Computed values

rutile GeO2 by GW (G0W0 from PBE) -> theoretical energy band gap 3.66 eV; vs experiment: band gap 4.68 eV (rutile)
rhombohedral NbSn3O8 [R-3m, #166], under 2.5 GPa by DFT (LDA) -> theoretical energy band gap 0.00 eV
tetragonal KLaTi2O6 [P4/mmm, #123], P4/mmm ordering, 67% unlike pairs by HSEsol -> theoretical energy band gap 3.29 eV
tetragonal LaBiAl2O6 [P4/nbm, #125] by HSE06@PBE -> theoretical energy band gap 4.31 eV
orthorhombic Au4PdIn2Sn [Pmm2, #25] by DFT-PBEsol -> theoretical energy band gap 0.00 eV
In2GaAl3N6 [Cm] by HSE06@PBE -> theoretical energy band gap 2.88 eV
trigonal Mg2Cd3Zn3O8 [P3m1, #156], +2.4% axial strain in the [0001] direction by PBE0@PBE -> theoretical energy band gap 2.35 eV
HfPtSSe3, free-standing 2D crystal, isotropic in-plane strain of +3% by HSE06@PBE -> theoretical energy band gap 1.42 eV
orthorhombic AlInAu2Sb4 [P222, #16], in the AlInGa2Sb4 lattice by DFT (LDA) -> theoretical energy band gap 0.00 eV
hexagonal Al2SeS [P63mc, #186] by HSE06@PBE -> theoretical energy band gap 1.94 eV
rhombohedral AgCu3O2 [R-3m, #166] by PBE0 -> theoretical energy band gap 2.52 eV
cubic BaTiO3 [Pm-3m, #221], +2.4% (110) biaxial strain by GW (G0W0 from PBE) -> theoretical energy band gap 2.77 eV; vs experiment: unstrained BaTiO3 (Pm-3m): band gap 3.41 eV (thermal gap from high-temperature equilibrium conductivity (above 600 C), conductivity minimum vs PO2)